Calculated properties

r2SCAN + a Boltzmann size-effect model run on D022 Al3Ta (I4/mmm), D0_22 structure, (001) single crystal, transport along [100], fully diffuse surface scattering (p = 0) (remark: not checked against measurements; its bulk resistivity comes from a calculation that missed its lab check) finished: square-wire resistivity at 295 K (5 nm wide) = 143 μΩ cm, square-wire resistivity at 295 K (10 nm wide) = 85.2 μΩ cm, square-wire resistivity at 295 K (20 nm wide) = 55.1 μΩ cm
r2SCAN + a Boltzmann size-effect model run on tetragonal NiZn, single-crystalline, (001) top surface, in-plane current with I ⟂ [100], specularity parameter p = 0 at all surfaces (remark: not checked against measurements; its bulk resistivity comes from a calculation that missed its lab check) finished: square-wire resistivity at 295 K (5 nm wide) = 43.8 μΩ cm, square-wire resistivity at 295 K (10 nm wide) = 24.5 μΩ cm, square-wire resistivity at 295 K (20 nm wide) = 14.5 μΩ cm
RPBE + a Boltzmann size-effect model run on L12 ZrRh3, orientation-averaged, single crystal, diffuse surface scattering (p = 0) (remark: not checked against measurements; its bulk resistivity comes from a calculation that missed its lab check) finished: square-wire resistivity at 295 K (5 nm wide) = 29.1 μΩ cm, square-wire resistivity at 295 K (10 nm wide) = 21.2 μΩ cm, square-wire resistivity at 295 K (20 nm wide) = 17.3 μΩ cm, square-wire resistivity at 295 K (50 nm wide) = 15.0 μΩ cm
r2SCAN + a Boltzmann size-effect model run on L10 PtCd, single-crystalline, (100) top surface, in-plane current with I ⟂ [010], specularity parameter p = 0 at all surfaces (remark: not checked against measurements; its bulk resistivity comes from a calculation that missed its lab check) finished: square-wire resistivity at 295 K (5 nm wide) = 21.9 μΩ cm, square-wire resistivity at 295 K (10 nm wide) = 12.3 μΩ cm, square-wire resistivity at 295 K (20 nm wide) = 7.44 μΩ cm